Calculations on Be5Rh6As (No. 65) with r2SCAN meta-GGA yield a mean atomic volume of 11.1 Å³ per atom.
With r2SCAN meta-GGA, we obtain for Pt3Pd4P2 (No. 2) a mean atomic volume of 15.5 Å³ per atom.
Calculations on PdRhSb (No. 129) with r2SCAN meta-GGA yield a mean atomic volume of 17.6 Å³ per atom.
With r2SCAN meta-GGA, we obtain for ScZr14Ta (Amm2) a mean atomic volume of 23.1 Å³ per atom.